Computed values

Q: What does HSE06@PBE give for the (11-20) surface of α-LiAlO2 (space group R-3m) (4.2 Å film)?
A: The calculated band-gap energy is 4.15 eV.

Task: estimate the HSE06@PBE result for Ba₂OS (space group P3m1).
Answer: calculated band-gap energy 3.40 eV

Task: estimate the r2SCAN+D3(BJ)-ATM result for TiAl₂ (space group Cmmm).
Answer: calculated band-gap energy 0.00 eV

Q: What does PBE0@PBE give for rock-salt BaO (space group Fm-3m)?
A: The calculated band-gap energy is 4.28 eV.
Measurements on it find a band gap of 3.8 eV (cubic, 300 K).

Q: What does rSCAN give for perovskite BaHfS₃?
A: The calculated band-gap energy is 1.34 eV.

Q: What does HSE06@PBE give for InGaAlP₃ (space group Cm)?
A: The calculated band-gap energy is 2.20 eV.

Task: estimate the rev-vdW-DF2 result for a 2D form of ZrSSe (space group P3̄m1) (2-layer stack).
Answer: calculated band-gap energy 0.60 eV
As measured, ZrSSe (P-3m1) has a band gap of 1.46 eV (single crystal, n-type, approximate).

Task: estimate the LAK result for the (111) Cu₂O surface (space group Pn3̄m) (film thickness 9.8 Å).
Answer: calculated band-gap energy 0.79 eV
Measurements on bulk Cu2O (cuprite, Pn-3m) find a band gap of 2.1 eV.

Q: What does PBEsol+D3(BJ) give for Zn2SSe (space group P3m1)?
A: The calculated band-gap energy is 1.47 eV.

Q: What does PBE give for a thin (0001)-oriented layer of Mg₃Cd (~10 Å thick, outermost Cd replaced by Pd)?
A: The calculated band-gap energy is 0.00 eV.

Q: What does PBEsol give for the (100) Nb₃B₂ surface (space group P4/mbm) (film thickness 12.3 Å)?
A: The calculated band-gap energy is 0.00 eV.
Experimentally, bulk Nb3B2 (P4/mbm) has a band gap of 0 eV (metallic, no gap).

Q: What does LDA give for the (010) Ca₄PAsI₂ surface (space group C2/m) (film thickness 10.9 Å)?
A: The calculated band-gap energy is 1.15 eV.

Q: What does r2SCAN+D3(BJ)-ATM+SOC give for the (100) surface of matlockite-type SrFCl (space group P4/nmm) (6.2 Å film)?
A: The calculated band-gap energy is 5.93 eV.

Task: estimate the HSE06 result for ZnSnN2 (space group R3m).
Answer: calculated band-gap energy 0.00 eV

Task: estimate the HSE06@PBE result for the (001) Pb₂P₂S₇ surface (space group C2) (film thickness 21.8 Å).
Answer: calculated band-gap energy 2.79 eV

Task: estimate the PBE0@PBE result for SnGeO₄ (space group P4̄2₁m).
Answer: calculated band-gap energy 3.52 eV